Computed values

According to DFT-LDA, cubic AlFe2Re (F-43m) has a ΔEf of -0.04 eV per atom.
At the DFT-LDA level, hexagonal AsMnTi (P-62m) (remark: doubtful: it includes the strain energy of another functional's geometry) shows a ΔEf of -0.74 eV per atom.